Simulation summary

Task: estimate the DFT-r2SCAN result for orthorhombic WVHf (Imma, no. 74).
Answer: quadrupole coupling size (V) 2.15 MHz, highest NQR line (V) 0.461 MHz, field gradient Vzz (W) 9.41 ×10²¹ V/m² and field gradient's asymmetry (W) 0.21

Task: estimate the DFT-r2SCAN result for SrCo2Si2 (Fddd).
Answer: quadrupole coupling size (Co) 29.7 MHz, highest NQR line (Co) 6.20 MHz, field gradient Vzz (Si) 5.48 ×10²¹ V/m² and field gradient's asymmetry (Si) 0.53

Q: What does DFT-r2SCAN give for tetragonal InZnHf₆ (P4/mmm, no. 123)?
A: The quadrupole coupling size (In) is 15.6 MHz and the highest NQR line (In) is 2.60 MHz.

Q: What does DFT-r2SCAN give for ScCu2Zn9 (I41/amd)?
A: The quadrupole coupling size (Cu) is 9.95 MHz and the highest NQR line (Cu) is 5.20 MHz.

Task: estimate the DFT-r2SCAN result for tetragonal Zn₂Rh₄MnTi (P4/mmm, no. 123).
Answer: quadrupole coupling size (Mn) 2.28 MHz, highest NQR line (Mn) 0.674 MHz, field gradient Vzz (Rh) -2.28 ×10²¹ V/m² and field gradient's asymmetry (Rh) 0.76

Q: What does DFT-r2SCAN give for hexagonal AlSc₄N₂S (P-6m2, no. 187)?
A: The quadrupole coupling size (N) is 0.115 MHz, the highest NQR line (N) is 0.086 MHz, the field gradient Vzz (S) is 3.60 ×10²¹ V/m², the field gradient's asymmetry (S) is 0.00, the quadrupole coupling size (S) is 6.04 MHz and the highest NQR line (S) is 3.02 MHz.

Q: What does DFT-r2SCAN give for tetragonal GaPt₂Ti₂Sb (I-42d, no. 122)?
A: The quadrupole coupling size (Ga) is 3.16 MHz, the highest NQR line (Ga) is 1.58 MHz, the field gradient Vzz (Sb) is 1.30 ×10²¹ V/m², the field gradient's asymmetry (Sb) is 0.00, the quadrupole coupling size (Sb) is 17.1 MHz and the highest NQR line (Sb) is 5.12 MHz.

Q: What does DFT-r2SCAN give for monoclinic AlCrV₄ (C2/m, no. 12)?
A: The quadrupole coupling size (Al) is 1.07 MHz and the highest NQR line (Al) is 0.300 MHz.

Q: What does r2SCAN+rVV10 give for monoclinic C₁₄H₁₀Br₂Cu₂N₄ (P2₁/c, no. 14)?
A: The quadrupole coupling size (Br) is 90.0 MHz and the highest NQR line (Br) is 46.6 MHz.

Task: estimate the DFT-r2SCAN result for Mg3Pd3AgZn2 (P-62m).
Answer: quadrupole coupling size (Pd) 97.7 MHz, highest NQR line (Pd) 28.5 MHz, field gradient Vzz (Ag) 2.59 ×10²¹ V/m², field gradient's asymmetry (Ag) 0.00, field gradient Vzz (Zn) 1.91 ×10²¹ V/m² and field gradient's asymmetry (Zn) 0.00

Q: What does DFT-r2SCAN give for tetragonal Bi₄CrTi₁₀Sb (I422, no. 97)?
A: The quadrupole coupling size (Bi) is 316 MHz, the highest NQR line (Bi) is 50.4 MHz, the field gradient Vzz (Sb) is -3.46 ×10²¹ V/m², the field gradient's asymmetry (Sb) is 0.00, the quadrupole coupling size (Sb) is 45.4 MHz and the highest NQR line (Sb) is 13.6 MHz.

Q: What does DFT-r2SCAN give for orthorhombic Ni₂CoMo (Cmcm, no. 63)?
A: The quadrupole coupling size (Co) is 18.2 MHz, the highest NQR line (Co) is 3.88 MHz, the field gradient Vzz (Ni) is 1.43 ×10²¹ V/m², the field gradient's asymmetry (Ni) is 0.87, the quadrupole coupling size (Ni) is 5.61 MHz and the highest NQR line (Ni) is 3.14 MHz.